SmMnCoSiC [C2/m] was studied in GGA-PBEsol (remark: 4f moments left out), where its net magnetic moment equals 0.0 μB per atom.

KMoF4 [P2_1/c] was studied in r²SCAN+U, where its formation energy equals -2.9 eV per atom.

Within GGA-PBE, Ba3Sc4O9 [R-3] is found to have a formation energy of -3.2 eV per atom.

LaMg2Ni7B2 [R-3m] was studied in r2SCAN meta-GGA, where its volume equals 13 Å³ per atom.

LiNi2Ga [Fm-3m] was studied in r2SCAN meta-GGA, where its shear modulus equals 57 GPa and its Young's modulus equals 150 GPa.

HgSe [R-3] was studied in r²SCAN+rVV10, where its net magnetic moment equals 0.0 μB per atom.

Within r²SCAN+rVV10, Tl4(SeO3)(SeO4) [Cm] is found to have a density of 7.14 g/cm³ and a cohesive energy of 3.60 eV/atom.

Y3Mg2N4Cl [R-3m] was studied in r2SCAN meta-GGA, where its density equals 4.38 g/cm³, its energy above competing phases equals 54 meV/atom and its cohesive energy equals 5.30 eV/atom.